First-principles data

Compound, System, Method, Remark, Result
am-InGaZnO4, "Zn atom (with a share of the trapped electrons; neighbours O at 1.97, 2.01 and 2.14 Å; nearest metal Ga at 2.49 Å; 1.62 Å from the defect) at an O vacancy holding one H (charge -1; as H on metal; the missing O was bonded to 2 Ga and 1 Zn; nearest metals Ga at 1.6 Å, Zn at 1.6 Å, Ga at 1.9 Å, Zn at 3.6 Å and Ga at 3.8 Å)", DFT (r2SCAN), "such values missed their lab check; a learned potential made the glass; metals trap two of the electrons, and in HSE06 such forms are almost never as stable as charge +1; includes a lasting rearrangement of the glass", QCC C_Q for Zn-67 25.0 MHz; η (EFG) 0.61
amorphous Ga-Zn-O with Ga:Zn = 1:1, "Zn atom (with a share of the trapped electrons; neighbours O at 1.87, 1.91 and 2.28 Å; nearest metal Ga at 2.51 Å; 1.9 Å from the defect) at an O vacancy holding one H (charge -1; as H on metal; the missing O was bonded to 2 Ga and 2 Zn; nearest metals Ga at 1.5 Å, Ga at 1.6 Å, Zn at 1.9 Å, Zn at 2.4 Å and Zn at 2.9 Å)", LAK on r²SCAN geometries, "such values missed their lab check; a learned potential made the glass; metals trap two of the electrons, and in HSE06 such forms are almost never as stable as charge +1", QCC C_Q for Zn-67 34.2 MHz; η (EFG) 0.41
amorphous In-Ga-Zn-O (In:Ga:Zn = 1:3:6), "Zn atom (bonded to 5 O; 2.40 Å from the defect) at interstitial H (charge -1; as a hydroxyl; nearest metals Zn at 2.4 Å, Zn at 2.4 Å, Zn at 2.6 Å, Zn at 2.7 Å and In at 2.7 Å)", DFT (r2SCAN), "such values missed their lab check; a learned potential made the glass; it may ionize in a larger cell; metals trap two of the electrons, and in HSE06 such forms are almost never as stable as charge +1", QCC C_Q for Zn-67 21.2 MHz; η (EFG) 0.59
amorphous In-Ga-Zn-O (In:Ga:Zn = 1:1:2), "Zn atom (bonded to 4 O; 2.64 Å from the defect) at interstitial H (charge -1; as a hydroxyl; nearest metals Zn at 2.5 Å, In at 2.6 Å, Zn at 2.6 Å, Zn at 2.9 Å and Zn at 3.0 Å)", LAK on r²SCAN geometries, "such values missed their lab check; a learned potential made the glass; it may ionize in a larger cell; metals trap two of the electrons, and in HSE06 such forms are almost never as stable as charge +1; includes a lasting rearrangement of the glass", QCC C_Q for Zn-67 28.8 MHz
amorphous In-Zn-O with In:Zn = 1:1, "Zn atom (bonded to 4 O; 2.32 Å from the defect) at interstitial H (charge +1; as a hydroxyl; nearest metals Zn at 2.3 Å, Zn at 2.5 Å, In at 2.7 Å, Zn at 2.7 Å and In at 2.9 Å)", DFT (r2SCAN), such values missed their lab check; a learned potential made the glass; includes a lasting rearrangement of the glass, QCC C_Q for Zn-67 24.4 MHz; η (EFG) 0.50
amorphous In-Ga-Zn-O (In:Ga:Zn = 2:1:2), "Zn atom (bonded to 4 O at 1.95 to 1.99 Å), pristine, quenched model 2", DFT (r2SCAN), such values missed their lab check; a learned potential made the glass, QCC C_Q for Zn-67 14.6 MHz; η (EFG) 0.32
amorphous In-Ga-Zn oxide (In:Ga:Zn = 4:2:3), "Zn atom (bonded to 4 O; 3.99 Å from the defect) at an O vacancy holding one H (charge -1; as H on metal; the missing O was bonded to 2 In and 2 Ga; nearest metals In at 1.5 Å, Zn at 1.7 Å, In at 2.3 Å, Ga at 2.8 Å and Ga at 3.7 Å)", LAK on r²SCAN geometries, "such values missed their lab check; a learned potential made the glass; metals trap two of the electrons, and in HSE06 such forms are almost never as stable as charge +1", QCC C_Q for Zn-67 24.9 MHz
amorphous In-Ga-Zn-O (In:Ga:Zn = 5:1:6), "Zn atom (bonded to 4 O at 1.94 to 2.00 Å), pristine, quenched model 4", DFT (r2SCAN), such values missed their lab check; a learned potential made the glass, QCC C_Q for Zn-67 22.5 MHz; η (EFG) 0.72